Within r2SCAN, GaAs (space group F-43m) doped with 8.1×10²⁰ cm⁻³ Te occupying 3.7% of the As sublattice (regularly spaced neutral dopants, constrained to the pristine r2SCAN cell, no SO coupling) (remark: not checked against measurements; the sampled k-points may miss some valleys) is found to have a Fermi level above the conduction band edge (undoped host with as many electrons in jellium) of 0.776 eV.
H bound to a monovacancy in W in #229 (H coordinated by 5 W) was studied in r2SCAN, where its binding energy of interstitial H to the vacancy (positive if they attract, without zero-point energy) equals 1.28 eV.
Within r²SCAN ΔSCF on r²SCAN+rVV10 geometries, an O atom (bonded to O and Si of the surface; accepting an H bond from O) of adsorbed atomic O on α-cristobalite SiO2(101) with 2.4 OSiMe3 and 2.4 OH per nm² (coverage 0.61 per nm²) (remark: its lab check passed, but had no case like this; one of several forms of this termination; at best metastable, as a reacted form is lower; a bond of the surface opens; less sure, as electrons probably drifted into a level that the hole pulls down) is found to have a core-level O 1s binding energy (from the vacuum level of the adsorbate-free surface, calibrated to one measured line) of 538.30 eV, a core-level O 1s binding-energy shift (relative to the substrate's own line) of 1.04 eV and a final-state (screening) part of the O 1s shift (relative to the substrate's own line) of -0.64 eV.
Within RPBE, Ru at the Cu(111)/TiN(111) coincidence interface with Ti-terminated TiN (area per solute 0.66 nm², supercell with 4:3 surface cells, rotation angle 30°, in-plane strains in TiN of -2.4% and -2.4%) (remark: the same calculation in r2SCAN missed its lab check; an idealized interface, with no sites tried inside the TiN; the conductor would break within itself first) is found to have a Rice-Wang change in the work of separation per solute atom (negative if embrittling) (solute on the TiN fracture surface) of -0.02 eV.
Within r2SCAN, a Zn atom (bonded to 4 O; 3.14 Å from the defect) at interstitial H (charge +1; as a hydroxyl; nearest metals Ga at 2.5 Å, Zn at 2.7 Å, Zn at 2.7 Å, In at 2.8 Å and Zn at 2.8 Å) in amorphous InGaZnO4 (cooled at 3 K/ps) (remark: such values missed their lab check; a learned potential made the glass) is found to have a quadrupole coupling C_Q of ⁶⁷Zn of -11.0 MHz and a field-gradient asymmetry η of 0.67.
a short-circuited Pt(001)/BaTiO3(001)/Pt(001) capacitor with a tetragonal P4mm film (21 cation planes thick, ending in BaO, fcc Pt strained to fit the film, abrupt single-domain model) was studied in r²SCAN+rVV10 (remark: not checked against measurements), where its out-of-plane polarization in the film's middle as a share of the bulk's equals 110 %.
An ordered monolayer of the phosphonic acid C11H23O3P (R-PO(OH)2 → RPO3H* + H*, R = undec-10-enyl, H* on a surface anion) on bare Cu2O(111) surface was studied in optB88-vdW on rev-vdW-DF2 geometries (remark: this kind of calculation missed its lab check; a non-stoichiometric surface may be more stable; at one density or more, not every molecule is bonded to the surface; at one density or more, protons moved, so the layer isn't quite the equation's product; at one density or more, includes a rearrangement of the surface), where its packing density with the lowest energy per molecule (out of 3.23 and 4.84) equals 3.23 molecules/nm².
An O atom (bonded to 3 In and 1 Ga; 2.62 Å from the defect) at an O vacancy holding two H (charge 0; as two H on metals; the missing O was bonded to 1 In and 2 Ga; nearest metals Ga at 1.9 Å, Ga at 2.0 Å, In at 2.3 Å, In at 3.2 Å and Ga at 3.2 Å) in a-InGaO (In:Ga = 3:1) was studied in LAK on r²SCAN geometries (remark: such values missed their lab check; a learned potential made the glass; the sign means little, as η is near 1), where its quadrupole coupling C_Q of ¹⁷O equals 2.09 MHz.
A surface Ir atom (bonded to H and 9 Ir; 0.1 Å above the adsorbate-free surface's top heavy atom) beside the adsorbed product of the step N2H4 → NHNH2* + H* (N2H4 dissociates at a bond to H) on adsorbate-free Ir (111) facet (θ = 0.98 nm⁻²) was studied in RPBE ΔSCF on r²SCAN+rVV10 geometries (remark: the product may have lower forms), where its core-level Ir 4f7/2 binding energy (from the Fermi level, calibrated to one measured line) equals 60.55 eV and its core-level Ir 4f7/2 binding-energy shift (relative to the substrate's own line) equals -0.26 eV.
a neutral Rb atom interacting with a neutral Te atom in vacuum (lowest-energy state found, classical scattering from the repulsive branch, as a function of c.m. collision energy) was studied in scalar-relativistic r²SCAN (remark: not checked against measurements), where its momentum-transfer cross section (at 100 eV) equals 5.64 Å², its momentum-transfer cross section (at 300 eV) equals 3.42 Å², its momentum-transfer cross section (at 1000 eV) equals 1.85 Å² and its momentum-transfer cross section (at 3000 eV) equals 0.972 Å².
An Al-on-Si substitution in Si2N2O in #36 (charge 0, spin 1/2, about C1 symmetry, nucleus: Al with 1 O at 1.69 Å and 3 N at 1.80 to 1.93 Å, part of the defect, 1.93 Å from the atom with the most spin) was studied in DD-PBE0 on HSE06 geometries (remark: the isotropic part lacks core polarization), where its isotropic ²⁷Al hyperfine coupling a equals -21.1 MHz and its axial ²⁷Al hyperfine coupling b (A∥ = a + 2b) equals 0.63 MHz.
the gas-phase reaction NCCHO → HCN + CO was studied in transition-state theory on ωB97M(2)//PBE0-D3(BJ) with Lindemann falloff (remark: the same calculation in ωB97M-V missed its lab check on main-group rates), where its log10 of the rate constant in s⁻¹ (300 °C, in 100 Pa of N2) equals -11.6.
A Hf atom (bonded to 5 O at 1.93 to 2.43 Å and 1 S at 2.94 Å; 1.4 Å into the amorphous HfO2 from the interface) in a stack of HfO2 (amorphous) on WS2 (monolayer) was studied in PBEsol ΔSCF on HSE06+D3(BJ) geometries (remark: atoms' shifts narrowly missed their lab check; one small model of the interface; the frozen core made Hf's shifts 21% too large in test molecules), where its core-level Hf 4f binding-energy shift (relative to the mean line inside the amorphous HfO2) equals -0.15 eV, its initial-state part of the Hf 4f shift (relative to the mean line inside the amorphous HfO2) equals -0.13 eV and its final-state (screening) part of the Hf 4f shift (relative to the mean line inside the amorphous HfO2) equals -0.02 eV.
bare Pt(110) (0.87 nm² cell) was studied in r²SCAN+rVV10 (remark: its electronic state is in doubt; r2SCAN+rVV10's magnetism here may be an artefact), where its work function equals 5.34 eV.
TaH3Cp adsorbed on N-terminated ε-TaN(10-11) was studied in optB88-vdW//rev-vdW-DF2 (remark: the same calculation in rev-vdW-DF2 missed its lab check), where its formation energy (against Ta(s), CH4(g) and H2(g)) equals 1.60 eV.
Random substitution of aluminum by vanadium in Al3V in #139 (D022 structure, 6.2 per 100 lattice sites, or 8% of the Al sites, begun with parallel moments, atoms at rest, averaged over directions, two spin channels in parallel) was studied in PBEsol + Kubo-Greenwood (remark: not checked against measurements; spin mixing could raise it; unreliable and perhaps mostly an artifact, as the method gives even the perfect crystal a sizable resistivity; the host has few or slow carriers, so it may be off severalfold), where its residual resistivity equals 348 μΩ cm and its residual resistivity per defect concentration equals 56 μΩ cm per % of sites.
Within DD-r²SCAN, interstitial Ti in beta-Si3N4 (overall spin moment 2 μB when the defect charge is 0, 1 μB when it is -1, metastable arrangement when it is 0) (remark: one charge is never the lowest (negative U)) is found to have a mass-weighted displacement ΔQ between the charge states (0/-1) of 3.09 amu^½ Å and a largest displacement of an atom between the charge states (0/-1) of 0.40 Å.
Within r2SCAN, an O atom (bonded to 2 In, 1 Ga and 1 Zn; 3.50 Å from the defect) at an O vacancy (charge +2; the missing O was bonded to 2 In and 2 Zn; nearest metals Zn at 2.3 Å, In at 2.4 Å, Zn at 2.5 Å, In at 2.6 Å and Zn at 3.0 Å) in amorphous In-Ga-Zn-O (In:Ga:Zn = 5:1:6) (remark: such values missed their lab check; a learned potential made the glass) is found to have a quadrupole coupling C_Q of ¹⁷O of 2.23 MHz and a field-gradient asymmetry η of 0.62.
the gas-phase dissociative ionization e⁻ + GaCl2(NHtBu) → GaCl(NHtBu) + Cl⁺ + 2 e⁻ was studied in PBE0-D3(BJ)//ωB97X-D3(BJ) (remark: not checked against measurements), where its thermochemical threshold energy at 0 K equals 17.24 eV.
Within r²SCAN+rVV10, CO on the 2×1 reconstructed Si(100) surface terminated by one H per dimer atom (molecularly adsorbed at 0.85 per nm²) (remark: not checked against measurements; at best metastable, as a reacted form is lower in r2SCAN+rVV10) is found to have an adsorption energy (negative if bound) of -0.15 eV.
wz-GaN with a cation-site Sc concentration of 25% ((0001) film, +1% epitaxial strain, one Ga36Sc12N48 SQS supercell) was studied in PBEsol (remark: not checked against measurements), where its lattice constant a equals 3.301 Å and its lattice constant c equals 5.149 Å.
Within r²SCAN+rVV10, the reaction Si-C + HBr → Si-Br + H-C of one molecule with one Si-C bond in amorphous SiBCN with 8% H (modelled as Si28B24N54C8H10) (at one 1.93 Å bond picked for a low transition state, with the attacked Si bonded to 3 N and 1 C, and the leaving C to 2 B and 2 Si at angles of 95°, 112° and 129° to the bond, with the molecule beside it, before it reacts) (remark: the glass is a bond-switching model) is found to have a distance from the attacked Si to the leaving C of 1.93 Å, a distance from the attacked Si to the molecule's Br of 5.61 Å, a distance from the molecule's Br to the transferred H of 1.46 Å and a distance from the leaving C to the transferred H of 4.13 Å.
N on As's site in free-standing monolayer arsenene (buckled honeycomb) was studied in rev-vdW-DF2, where its most stable charge with Fermi level in mid gap equals 0.00 e.
gaseous CHFCFCF2 was studied in ωB97M-V//ωB97X-D3(BJ) (remark: not checked against measurements), where its adiabatic electron affinity equals 1.38 eV.